Relaxed structures from a DFT study of SiF4 adsorbed on hydroxylated wurtzite ZnO(0001), with 5.6 bridging OH per nm²

They can include metastable forms and reference structures, such as a clean host or a free molecule. Learned potentials proposed many of the starting structures, and made any amorphous part.

A slab (F4H12O54SiZn48), relaxed in r2SCAN+rVV10 with the first 54 atoms held:
119
Lattice="11.174 0 0 -5.587 9.677 0 0 0 29" pbc="T T F"
H 0.863 1.576 5
H 6.45 1.576 5
H 0.863 4.802 5
H 6.45 4.801 5
H 0.863 8.027 5
H 6.45 8.027 5
O 0.86 1.577 5.964
O 6.447 1.577 5.964
O 3.672 3.197 5.997
O 9.259 3.197 5.997
O 0.86 4.803 5.964
O 6.447 4.803 5.964
O -1.915 6.423 5.997
O 3.672 6.423 5.997
O 0.86 8.028 5.964
O 6.447 8.029 5.964
O -1.915 9.648 5.997
O 3.672 9.649 5.997
Zn 4.475 1.585 6.592
Zn 10.062 1.585 6.592
Zn 1.898 3.19 6.626
Zn 7.486 3.19 6.626
Zn -1.112 4.81 6.592
Zn 4.475 4.81 6.592
Zn -3.688 6.416 6.626
Zn 1.899 6.416 6.626
Zn -1.112 8.036 6.592
Zn 4.475 8.036 6.592
Zn -3.688 9.642 6.626
Zn 1.898 9.642 6.626
O 4.606 1.587 8.586
O 10.193 1.587 8.586
O 1.752 3.179 8.559
O 7.339 3.179 8.559
O -0.981 4.812 8.586
O 4.606 4.812 8.586
O 1.752 6.405 8.559
O 7.339 6.405 8.559
O -0.981 8.038 8.586
O 4.606 8.038 8.586
O -3.836 9.63 8.559
O 1.752 9.63 8.559
Zn 3.638 3.2 9.166
Zn 9.225 3.2 9.166
Zn -1.949 6.425 9.166
Zn 3.638 6.425 9.166
Zn -1.949 9.651 9.166
Zn 3.638 9.651 9.166
Zn 0.864 1.565 9.272
Zn 6.451 1.565 9.272
Zn 0.864 4.791 9.272
Zn 6.451 4.79 9.272
Zn 0.864 8.016 9.272
Zn 6.451 8.016 9.272
O 3.615 3.219 11.11
O -1.972 6.368 11.133
O 3.593 6.453 11.133
O -2.007 9.644 11.117
O 0.882 1.551 11.247
O 6.443 1.591 11.202
O 9.204 3.195 11.169
O 0.879 4.831 11.237
O 6.47 4.795 11.217
O 0.864 8.011 11.201
O 6.478 7.989 11.238
O 3.586 9.673 11.155
Zn 4.54 1.583 11.692
Zn 4.564 4.837 11.694
Zn -1.045 8.016 11.678
Zn 4.566 8.052 11.703
Zn 10.156 1.59 11.766
Zn -1.008 4.8 11.815
Zn 1.804 3.205 11.856
Zn 7.356 3.18 11.923
Zn 7.409 6.372 11.947
Zn -3.792 9.597 11.935
Zn 1.714 9.639 11.881
Zn 1.792 6.448 11.96
O 4.468 1.603 13.604
O 4.539 4.896 13.618
O -1.122 8.027 13.573
O 4.57 8.151 13.655
O 10.195 1.571 13.764
O 1.858 3.215 13.827
O -0.948 4.739 13.791
O 1.645 9.645 13.842
O 7.343 3.15 13.902
O 7.452 6.308 13.937
O 1.837 6.525 13.957
O -3.809 9.539 13.97
Zn 3.519 9.669 14.125
Zn 9.22 3.185 14.306
Zn 3.748 3.254 14.306
Zn -1.869 9.638 14.34
Zn 0.929 1.58 14.366
Zn 3.743 6.509 14.36
Zn 0.906 4.865 14.503
Zn -1.827 6.414 14.455
Zn 6.35 7.901 14.487
Zn 6.216 1.588 14.596
Zn 6.281 4.78 14.581
Zn 0.582 8.069 14.633
O 5.247 0.084 15.681
O 5.293 3.274 15.672
O 5.339 6.535 15.677
O -0.544 6.869 15.868
F 8.888 0.568 16.163
O 0.554 2.008 16.284
F 9.463 2.761 16.376
H 0.662 3.068 16.411
O 0.874 4.45 16.407
H -0.186 6.121 16.372
F 5.411 9.472 16.491
H 5.194 3.268 16.628
H 5.257 6.767 16.607
H -0.441 9.592 16.622
Si 10.297 1.292 16.745
H 1.662 4.663 16.914
F 10.11 1.307 18.311

A slab (H12O54Zn48), relaxed in r2SCAN+rVV10 with the first 54 atoms held:
114
Lattice="11.174 0 0 -5.587 9.677 0 0 0 29" pbc="T T F"
H 0.863 1.576 5
H 6.45 1.576 5
H 0.863 4.802 5
H 6.45 4.801 5
H 0.863 8.027 5
H 6.45 8.027 5
O 0.86 1.577 5.964
O 6.447 1.577 5.964
O 3.672 3.197 5.997
O 9.259 3.197 5.997
O 0.86 4.803 5.964
O 6.447 4.803 5.964
O -1.915 6.423 5.997
O 3.672 6.423 5.997
O 0.86 8.028 5.964
O 6.447 8.029 5.964
O -1.915 9.648 5.997
O 3.672 9.649 5.997
Zn 4.475 1.585 6.592
Zn 10.062 1.585 6.592
Zn 1.898 3.19 6.626
Zn 7.486 3.19 6.626
Zn -1.112 4.81 6.592
Zn 4.475 4.81 6.592
Zn -3.688 6.416 6.626
Zn 1.899 6.416 6.626
Zn -1.112 8.036 6.592
Zn 4.475 8.036 6.592
Zn -3.688 9.642 6.626
Zn 1.898 9.642 6.626
O 4.606 1.587 8.586
O 10.193 1.587 8.586
O 1.752 3.179 8.559
O 7.339 3.179 8.559
O -0.981 4.812 8.586
O 4.606 4.812 8.586
O 1.752 6.405 8.559
O 7.339 6.405 8.559
O -0.981 8.038 8.586
O 4.606 8.038 8.586
O -3.836 9.63 8.559
O 1.752 9.63 8.559
Zn 3.638 3.2 9.166
Zn 9.225 3.2 9.166
Zn -1.949 6.425 9.166
Zn 3.638 6.425 9.166
Zn -1.949 9.651 9.166
Zn 3.638 9.651 9.166
Zn 0.864 1.565 9.272
Zn 6.451 1.565 9.272
Zn 0.864 4.791 9.272
Zn 6.451 4.79 9.272
Zn 0.864 8.016 9.272
Zn 6.451 8.016 9.272
O 3.618 3.232 11.136
O 9.191 3.173 11.121
O -1.983 6.438 11.121
O 3.618 6.379 11.136
O 6.445 1.529 11.238
O 0.852 1.59 11.218
O 0.845 4.8 11.197
O 6.538 4.801 11.223
O 0.853 8.011 11.218
O 6.445 8.072 11.237
O 3.621 9.615 11.154
O -1.966 9.673 11.154
Zn -1.056 4.806 11.721
Zn 4.636 4.806 11.737
Zn 4.543 1.626 11.763
Zn 10.13 1.582 11.768
Zn -1.044 8.029 11.768
Zn 4.542 7.985 11.763
Zn 1.801 0.013 11.902
Zn 7.392 3.136 11.899
Zn 1.777 3.208 11.877
Zn 1.777 6.393 11.877
Zn 7.392 6.465 11.899
Zn 1.8 9.588 11.902
O -1.108 4.804 13.632
O 10.055 1.565 13.707
O 4.498 1.759 13.729
O 4.856 4.804 13.672
O 4.498 7.85 13.73
O -1.119 8.044 13.707
O 1.763 3.237 13.826
O 1.763 6.366 13.826
O 1.826 0.118 13.905
O 7.362 2.989 13.877
O -3.811 6.615 13.877
O 1.825 9.486 13.906
Zn 3.737 0.05 14.336
Zn 3.737 9.559 14.335
Zn 6.336 1.407 14.372
Zn 3.635 3.397 14.365
Zn 6.663 4.803 14.372
Zn 3.635 6.21 14.366
Zn 6.336 8.198 14.371
Zn 0.686 1.673 14.516
Zn 9.26 3.245 14.524
Zn 0.673 4.802 14.501
Zn -1.914 6.363 14.523
Zn 0.687 7.931 14.515
O 5.339 0.137 15.695
O -0.158 3.158 15.722
O 8.19 4.802 15.716
O -0.159 6.451 15.722
O 5.341 9.474 15.693
O 3.48 4.803 15.839
H 2.706 4.802 16.41
H 5.246 0.303 16.636
H 5.25 9.312 16.636
H -0.229 3.134 16.679
H 8.057 4.801 16.668
H -0.231 6.478 16.679
